Calculated properties

crystal; symmetry; functional; ε_s
Cs₂CdGeCl₆; No. 225; PBEsol; 18.1